Calculated properties

Compound, Symmetry, experimental value, Functional, Result
TiSnO3, R3m, -, r²SCAN, theoretical density 5.64 g/cc; energy above the lowest-energy combination of other phases 113 meV per atom; cohesion energy 5.74 eV atom⁻¹
nickel(III) oxide hydroxide, #8, NiO(OH) (β): density = 4.6 g/cm³, r2SCAN+U, theoretical density 4.64 g/cc
Ga2IrNb3O12, #14, -, r²SCAN, theoretical density 6.69 g/cc; energy above the lowest-energy combination of other phases 81 meV per atom; cohesion energy 5.99 eV atom⁻¹
ZnB4N4, #164, -, r²SCAN, theoretical density 2.97 g/cc; energy above the lowest-energy combination of other phases 13 meV per atom; cohesion energy 6.26 eV atom⁻¹; DOS at the Fermi level 0.03 per eV per atom
V7SbO20, #1, -, r2SCAN+rVV10, theoretical density 3.74 g/cc; energy above the lowest-energy combination of other phases 35 meV per atom; cohesion energy 5.72 eV atom⁻¹
PtIrTe2, #160, -, r2SCAN+D4, theoretical density 11.66 g/cc; DOS at the Fermi level 0.542 per eV per atom
Bi2Sb2C3H6Te5Cl2, #2, -, rev-vdW-DF2, theoretical density 5.27 g/cc; energy above the lowest-energy combination of other phases 23 meV per atom
PtTe, #164, -, r2SCAN+D4, theoretical density 11.33 g/cc; energy above the lowest-energy combination of other phases 18 meV per atom; DOS at the Fermi level 0.47 per eV per atom
Ta2W2B, #63, -, r²SCAN, theoretical density 17.05 g/cc; energy above the lowest-energy combination of other phases 19 meV per atom; cohesion energy 8.02 eV atom⁻¹; DOS at the Fermi level 0.33 per eV per atom
KIr3Te8, #2, -, r²SCAN, theoretical density 7.60 g/cc; energy above the lowest-energy combination of other phases 38 meV per atom; cohesion energy 3.78 eV atom⁻¹
K4Pr2Se2S5, #3, -, r²SCAN, theoretical density 3.32 g/cc; energy above the lowest-energy combination of other phases 34 meV per atom
KTeO3, #79, -, r²SCAN, theoretical density 4.53 g/cc; energy above the lowest-energy combination of other phases 79 meV per atom; cohesion energy 3.68 eV atom⁻¹